Computed values

Formula; Symmetry; Case; Functional; Remark; Result
monoclinic Al7InN8; Cm; Mg_{i} center, alloy with ordered site occupancies; HSE06; this charge state isn't settled; "nearest-neighbour distance dNN of Mg (neighbour: N), charge +2 1.97 Å; nearest-neighbour distance dNN of Mg (neighbour: N), charge 0 1.98 Å"
compacted SiO2 glass; -; one Cl2 molecule, lowest-energy site in one cell, centered 2.53 Å from the nearest atom of the pristine glass, shortest contact Cl–O 2.89 Å; rev-vdW-DF2 on r2SCAN+rVV10 geometries; "not checked against measurements; the glass is a bond-switching model; for the intact gas, which may also react with the glass"; solution energy (relative to the free gas, negative if bound) 0.06 eV
CO occupying one selenium site in suspended monolayer InSe; -; -; dielectric-dependent range-separated hybrid r2SCAN; "the same atoms are lower as another defect; a charge is only barely stable; such values missed their lab check"; "E(-1/-2) - E_VBM 3.14 eV; E_CBM - E(-1/-2) 0.04 eV; vacuum-referenced (-1/-2) charge transition level -3.80 eV"
Si(CH3)3(N(CH3)2) surface species on Mo(110); -; -; optB88-vdW//rev-vdW-DF2; the same calculation in rev-vdW-DF2 missed its lab check; "adsorption energy ΔE_ads (exothermic negative) -1.18 eV; formation energy w.r.t. CH4(g) + NH3(g) + SiH4(g) + H2(g) 0.97 eV"
H_fcc/Ru(0001) at θ_H = 1; -; "surface Ru atom (bonded to 3 H and 9 Ru, and to C of the adsorbate; level with the adsorbate-free surface's top heavy atom) beside intact adsorbed 3-hexyne, surface concentration Γ = 0.99 nm⁻²"; r2SCAN+rVV10; "at best metastable, as a reacted form is lower; a bond of the surface opens"; "distance from Ru to its nearest bonded H neighbour 1.90 Å; length of the longest ruthenium–hydrogen bond 2.01 Å; smallest bond length d(Ru–Ru) 2.58 Å; longest Ru–Ru bond 2.72 Å; Ru–C bond length to the adsorbate 2.52 Å"
reaction Rh(O2CH)3(g) → Rh(O2CH)2(g) + O2CH(g); -; -; r2SCAN-D4//ωB97X-D3(BJ); not checked against measurements; BDE(0 K) 3.08 eV
pre-reaction adduct in the vapor-phase ligand substitution AlCl3 + SiH3N(CH3)2 → Al(N(CH3)2)Cl2 + SiH3Cl; -; singlet state; ωB97X-D3(BJ); -; "entropy relative to the separated reactants at 298 K and 1 bar -180.5 J/(mol K); Hirshfeld charge of the first reactant fragment -0.31 e"
tetragonal GeSi3; P-4m2; Sr_{Si} center, ordered alloy, Wyckoff position 2g with 2 Si and 2 Ge neighbors at an average distance of 2.38 Å; r2SCAN with HSE06 band edges; "a charge may not be stable; this method missed its lab check on levels"; "E_ZPL (hole capture, initial charge -1) 0.70 eV; Franck–Condon relaxation energy on hole trapping by the -1 charge state 0.06 eV; PL band width W(300 K) for hole capture by the -1 state 0.14 eV"
heavily doped InAs (F-43m) with 3.12% substitution of As by Te ([Te] = 5.6×10²⁰ cm⁻³); -; periodically repeated neutral impurity, at the pure host's r2SCAN+rVV10 lattice constants, SOC not included; LAK on r2SCAN geometries; "the same calculation in HSE06 missed its lab check; the sampled k-points may miss some valleys"; "height of the Fermi level above the valence band top 1.779 eV; blue shift of the absorption edge 1.298 eV; electron optical effective mass 0.253 m_0; unscreened free-carrier plasma energy 1.74 eV"
bcc W(001)/F/bcc W(001) junction with 8.3 F atoms per nm²; -; written bottom/top, parallel close-packed rows; LAK + Landauer transport; "the same calculation in r2SCAN missed its lab check on sharp joins of pure metals; an idealized interface"; "specific resistance (resistance × area) 1.95 fΩ m²; R̄ 60.2 %; Landauer conductance per unit cross-sectional area 0.3086 ×10¹⁵ S/m²"
two-atom system of uncharged Cr and Ga in free space; -; lowest-energy electronic solution found, vs. two non-interacting atoms; scalar-relativistic LDA; not checked against measurements; "interaction energy ΔE_int at 2 Å -0.451 eV; interaction energy ΔE_int at 2.2 Å -1.372 eV; interaction energy ΔE_int at 2.4 Å -1.780 eV"
(100) face of bare copper; -; ordered monolayer of the alkyne C10H18 (R-C≡CH → RCC* + ½ H2, R = octyl), 3.94 molecules per square nanometre, with 1 in the computational cell; optB88-vdW on rev-vdW-DF2 geometries; "not checked against measurements; noisy by about 0.05 eV"; φ (uncoated substrate) 4.88 eV
one Ag atom on free-standing monolayer 1H-WS2 with two neighbouring S vacancies in the upper face; -; where it lands from below; r2SCAN+rVV10; -; "Bader charge of Ag 0.51 e; Hirshfeld atomic spin moment, Ag 0.05 Bohr magnetons; M_tot 1 Bohr magnetons; nearest-neighbor Ag–S distance 2.63 Å"
cubic AlAs; F-43m; antiphase domain boundary on (110), after in-plane rigid-body translation from the ideal structure, repeat period 30 Å; HSE06 on r2SCAN geometries; not checked against measurements; "computed bandgap narrowing 0.559 eV; valence band maximum relative to that of the perfect crystal 0.477 eV; conduction band offset relative to the perfect crystal (positive upward) -0.082 eV; computed band gap of the perfect crystal 2.088 eV"
gaseous GaMe(SiMe3)⁺; -; singlet, cation of: methyl(trimethylsilyl)gallium; ωB97X-D3(BJ); -; "q_Hirshfeld(Ga) 0.67 e; Hirshfeld charge on the CH₃ ligand 0.00 e; Hirshfeld charge on the trimethylsilyl ligand 0.33 e"
two-atom system of uncharged Ar and Lu in free space; -; positive sign corresponds to δ+ on Lu, lowest electronic state obtained; scalar-relativistic r2SCAN; -; "dipole moment at a separation of 0.3 Å -0.55 D; dipole moment at a separation of 0.35 Å -2.81 D; dipole moment at a separation of 0.4 Å -4.70 D; dipole moment at a separation of 0.45 Å -2.74 D; dipole moment at a separation of 0.5 Å -2.40 D; dipole moment at a separation of 0.6 Å -2.01 D"
4H-SiC; -; Cl_{i} center; DD-RSH-CAM; "a lower state may be missing; a charge may not be stable; this method missed its lab check on levels"; PL band width W(300 K) for hole capture by the -1 state 0.43 eV
Al(NMe2)3 adsorbed on a free monolayer of MoS2; -; adsorbed without dissociation, 0.72/nm²; r2SCAN+rVV10; "not checked against measurements; counts from the monomer, though the vapour can be largely dimers"; adsorbate binding energy Eb (more negative = stronger binding) -0.78 eV
diamond cubic Si; Fd-3m; Nb_{i} center, charge 0, spin 1/2, about C3v symmetry, nucleus: Nb with 10 Si at 2.45 to 2.81 Å, part of the defect and with the most spin; PBEsol on HSE06 geometries; "transition-metal guests' couplings missed their lab check; sensitive to the k-mesh; much of the isotropic part may be the PAW potential's error; the PAW potential put a test molecule's isotropic part far off; the orbital term is left out, and may be large"; A_iso(⁹³Nb) -17.7 MHz
fluorinated m-HfO2(-111) at a coverage of 18.3 F atoms nm⁻²; -; "surface Hf atom (bonded to 3 O and 4 F, and to S of the adsorbate; 2.1 Å below the adsorbate-free surface's top heavy atom) beside intact adsorbed EtSH, surface concentration Γ = 0.76 nm⁻²"; HSE06 ΔSCF on r2SCAN+rVV10 geometries; "its lab check passed, but had no case like this; the surface is metastable, as it has a lower form; its calibration, in a metal, may not carry over; a bond of the surface opens; less sure for a transition metal in a compound"; binding energy Eb of the hafnium 4f7/2 level with respect to the vacuum level of the surface without adsorbates (calibrated to one measured line) 24.78 eV
gas-phase electron-impact dissociative ionization e + Zr(SH)3 → Zr(SH)2⁺ + SH + 2e; -; -; B2GP-PLYP-D3(BJ)//ωB97X-D3(BJ); not checked against measurements; 0 K thermochemical threshold energy 10.80 eV
the gas-phase reaction AlH2(Me-amd) → AlH(Me-amd) + H; -; Me-amd: N,N'-dimethylacetamidinate; a collision-limit estimate on CCSD(T)//PBE0-D3(BJ) with Lindemann falloff; not checked against measurements; log10 of the upper-bound first-order rate constant (s⁻¹) at 300 °C under 100 Pa of N2 -16.3
interstitial H at the interfaces of SiO2 with both polar surfaces of 4H-SiC; -; 0.3 Å into the amorphous SiO2 from interface 2, the C face, (000-1), of 4H-SiC against SiO2, bonded to 1 C + 1 Si at charge +1, bonded to 1 Si at charge -1; HSE06; "one site in one model; this method missed its lab check"; "+1/0 CTL referenced to the 4H-SiC VBM 1.65 eV; +1/0 defect level measured down from the conduction-band bottom of 4H-SiC 1.49 eV; Fermi level above the amorphous SiO2 VBM at which charge states +1 and 0 have equal formation energy 3.98 eV; thermodynamic transition level (+1/0), energy below the conduction band minimum of amorphous SiO2 3.49 eV"
gaseous GaMeBr2; -; name: dibromo(methyl)gallium; ωB97X-D3(BJ); -; "ZPVE 1.036 eV; lowest harmonic vibrational wavenumber 36 cm-1; highest normal-mode frequency (harmonic) 3182 cm-1"